Simulation summary

Formula; Symmetry; Case; Functional; Theoretical lowest direct bandgap [eV]; experiment
Pb5SeTe4; I4/mmm; -; PBEsol; 0.385; -
MgSiNSb; P3m1; -1% uniaxial strain along [0001]; HSE06; 0.912; -
Bi3SbTe6; Pm; -2.4% uniaxial strain parallel to [100]; r2SCAN+D3(BJ); 0.600; -
C; Fd-3m; -; PBEsol0; 7.672; smallest direct gap = 7.12 eV (diamond, onset of direct absorption, natural diamond, optical absorption)
Sn4S5Se3; -; isolated sheet, both in-plane lattice constants changed by +2.4%; HSE06@PBE; 1.881; -
Sb2Sn2O7; Fd-3m; -; B3LYP; 3.914; -
La2YScO6; Amm2; 15 GPa; LDA; 3.513; -
Ca2H2ClBr; P4mm; -3% biaxial strain in the (001) plane, other dimensions held; GW (G₀W₀@PBE); 6.106; -
In4TeSe2S; -; isolated sheet; PBE+D4; 1.277; -
ScSnSbTe4; -; isolated sheet; PBE; 0.601; -
WMoO4; Cm; -; PBE0@PBE; 2.820; -
21R-SiC; -; -; RPBE; 3.007; SiC (cubic, F-43m): smallest direct gap = 6.0 eV (300 K)